Calculated properties

We ran r2SCAN on Cl_O in a-InGaZnO4 (cooling rate 3 K/ps) (original local environment of the O site: 2 Zn at 2.02 and 2.10 Å, 2 In at 2.07 and 2.12 Å) (remark: a learned potential made the glass; not checked against measurements; one site in one model; includes a lasting rearrangement of the glass) and found that its reaction energy of filling the O vacancy (negative if favourable) (from ½Cl2, charge 0 when empty and +1 when filled, Fermi level at the conduction band minimum) is -1.82 eV and its reaction energy of filling the O vacancy (negative if favourable) (from ½Cl2, charge +2 when empty and +1 when filled, Fermi level at the conduction band minimum) is -1.80 eV.